With DFT-PBEsol, we obtain for KLi2As in R3m a shear modulus (Hill average) of 11.71 GPa, a Young's modulus (Hill average) of 29.66 GPa, an elastic constant C11 of 66.86 GPa, an elastic constant C12 of 10.27 GPa and an elastic constant C13 of 0.59 GPa. Calculations on CuBC<sub>4</sub>N<sub>4</sub> (copper(I) tetracyanoborate) in P-43m (+2.4% (111) biaxial strain, out-of-plane dimension fixed) with DFT (r2SCAN) yield an energy relative to the unstrained cell of 7.568 meV/atom and a mean in-plane stress, positive in tension of 3.073 GPa.